{"formula": "P₂S₂Se", "case": "nanosheet, on the lattice of As2SeS2", "xc": "HSE", "valence band maximum below the vacuum level [eV]": 6.57}